First-principles data

According to HISS, C_Ga near the interface of the Si3N4-capped polar faces of GaN (5.7 Å into the GaN from its (0001) gallium-face interface with Si3N4 (interface 1)) (remark: one site in one model; shallow levels aren't counted) has a stable charge state q at EF = EV (GaN) of 1 e and a stable defect charge state at EF = EC of GaN of 0.00 e.
At the TASK level, the O_N substitutional defect near the Al2O3/GaN(0001) interface (0.9 Å into the GaN from its (0001) gallium-face interface with Al2O3 (interface 1)) (remark: one site in one model; shallow levels aren't counted) shows a stable charge state q at EF = EV (GaN) of 1 e and a stable defect charge state at EF = EC of GaN of -1 e.
At the HISS level, Si on Ga's site with added H near the interface of Al2SiO5 on GaN(0001) (3.5 Å into the GaN from interface 1, the Ga face, (0001), of GaN against Al2SiO5) (remark: one site in one model; shallow levels aren't counted; the passivant doesn't stay bonded at the defect) shows a stable charge state q at EF = EV (GaN) of 2 e and a stable defect charge state at EF = EC of GaN of 0.00 e.
At the HISS level, an Al vacancy near the interface of pseudomorphic Al0.25Ga0.75N on GaN(0001) (4.2 Å into the Al0.25Ga0.75N from interface 1, the Ga face, (0001), of GaN against Al0.25Ga0.75N, at a site bonded to 4 N) (remark: one site in one model; shallow levels aren't counted; the defect moves or rebonds away from this site; a broken-symmetry spin state) shows a stable charge state q at EF = EV (GaN) of 4 e and a stable defect charge state at EF = EC of GaN of -3 e.
According to r²SCAN, a near-interface H interstitial at coherently strained Al0.5Ga0.5N on GaN(0001) (2.6 Å into the Al0.5Ga0.5N from interface 2, the N face, (000-1), of GaN against Al0.5Ga0.5N, bonded to 1 Ga + 1 N at charge +1, bonded to 1 Al + 2 Ga at charge -1) (remark: one site in one model; shallow levels aren't counted) has a stable charge state q at EF = EV (GaN) of 1 e and a stable defect charge state at EF = EC of GaN of -1 e.
According to HISS, an N vacancy with added Cl near the SiO2/GaN(1-100) interface (0.5 Å from interface 1 on the GaN side) (remark: one site in one model; shallow levels aren't counted; includes a wider rearrangement of the stack; its depth differs with its charge) has a stable charge state q at EF = EV (GaN) of 2 e and a stable defect charge state at EF = EC of GaN of 0.00 e.